[PET-OMAD-S (machine-learned potential)] monoclinic Nb4As3P (Cm, No. 8): ΔE_f = -0.83 eV/atom
[PBEsol] monoclinic Ca2Si2As2PBr3 (Cm, No. 8): ΔE_f = -0.70 eV/atom
[PBEsol] orthorhombic ScCoSi (Pnma, No. 62): ΔE_f = -0.91 eV/atom
[SCAN] orthorhombic InB2AlP4 (Amm2, No. 38) (remark: doubtful: it includes the strain energy of another functional's geometry): ΔE_f = -0.16 eV/atom
[rev-vdW-DF2] tetragonal CuSnO2 (P4mm, No. 99): ΔE_f = -0.96 eV/atom
[SevenNet-0 (machine-learned potential)] monoclinic HfTa3Nb2N6 (Cm, No. 8): ΔE_f = -1.17 eV/atom
[LDA] CdI2-type PtSe2 (remark: doubtful: it includes the strain energy of another functional's geometry): ΔE_f = -0.32 eV/atom
[r²SCAN] monoclinic Na3YIn2S6 (C2/m, No. 12): ΔE_f = -1.44 eV/atom
[MACE-MPA-0 (machine-learned potential)] monoclinic PdPTe (Cm, No. 8) (remark: doubtful: it relaxed to a cell whose proportions differ from the given one's by over 8%): ΔE_f = -0.14 eV/atom
[SCAN] Ti3Co2NiSi3 (Amm2) (remark: doubtful: it includes the strain energy of another functional's geometry): ΔE_f = -0.79 eV/atom
[AM05] monoclinic HfZrTiMoSi8 (P2, No. 3): ΔE_f = -0.65 eV/atom
[PET-OMat-S (machine-learned potential)] Ta8Si7C (Fm-3m): ΔE_f = -0.08 eV/atom